Computed values

When TiIr2Zn in P4/mmm is calculated with SCAN+rVV10, the ΔE_f is -0.77 eV/atom. We ran LDA on MnAl2 in P4/mmm (on the lattice of MnGa2) and found that its min. optical phonon freq. at Γ (imag. as negative) is 216.8 cm^-1.